monoclinic CuAlW$_2$O$_8$ (space group P2/c)
functional: r2SCAN
ratio of bulk modulus to shear modulus: 2.38
v$_l$: 6.15 km/s
speed of sound (transverse waves): 3.19 km/s
average sound speed v$_{avg}$: 3.57 km/s
Debye temperature: 487 K
κ$_{min}$: 1.5 W/mK

orthorhombic Co$_2$RhAl$_8$ (space group Immm)
functional: r2SCAN
remark: metallic, and in good metals electrons carry most of the heat
ratio of bulk modulus to shear modulus: 1.92
v$_l$: 7.15 km/s
speed of sound (transverse waves): 3.96 km/s
average sound speed v$_{avg}$: 4.41 km/s
Debye temperature: 548 K
κ$_{min}$: 1.5 W/mK

orthorhombic MgFe$_2$O$_4$ (space group Cmcm)
functional: r2SCAN+U
ratio of bulk modulus to shear modulus: 2.31
v$_l$: 7.86 km/s
speed of sound (transverse waves): 4.11 km/s
average sound speed v$_{avg}$: 4.60 km/s
Debye temperature: 641 K
κ$_{min}$: 2.0 W/mK

Sr2MgPt7P3 (space group I-4m2)
functional: r2SCAN
remark: metallic, and in good metals electrons carry most of the heat
ratio of bulk modulus to shear modulus: 2.61
v$_l$: 4.32 km/s
speed of sound (transverse waves): 2.17 km/s
average sound speed v$_{avg}$: 2.44 km/s
Debye temperature: 280 K
κ$_{min}$: 0.72 W/mK

orthorhombic K$_2$AgBi (space group Cmcm)
functional: r2SCAN+rVV10
ratio of bulk modulus to shear modulus: 2.03
v$_l$: 2.59 km/s
speed of sound (transverse waves): 1.41 km/s
average sound speed v$_{avg}$: 1.57 km/s
Debye temperature: 143 K
κ$_{min}$: 0.28 W/mK

tetragonal Ba$_2$LaRh (space group P4/nmm)
functional: r2SCAN
remark: metallic, and in good metals electrons carry most of the heat
ratio of bulk modulus to shear modulus: 1.81
v$_l$: 2.53 km/s
speed of sound (transverse waves): 1.43 km/s
average sound speed v$_{avg}$: 1.59 km/s
Debye temperature: 134 K
κ$_{min}$: 0.24 W/mK

tetragonal Pd$_2$PtAgAu$_4$ (space group P4/mmm)
functional: r2SCAN
remark: metallic, and in good metals electrons carry most of the heat
ratio of bulk modulus to shear modulus: 4.68
v$_l$: 3.61 km/s
speed of sound (transverse waves): 1.47 km/s
average sound speed v$_{avg}$: 1.66 km/s
Debye temperature: 195 K
κ$_{min}$: 0.56 W/mK

tetragonal CaZrPt (space group P4/nmm)
functional: r2SCAN
remark: metallic, and in good metals electrons carry most of the heat
ratio of bulk modulus to shear modulus: 2.75
v$_l$: 3.88 km/s
speed of sound (transverse waves): 1.92 km/s
average sound speed v$_{avg}$: 2.16 km/s
Debye temperature: 218 K
κ$_{min}$: 0.49 W/mK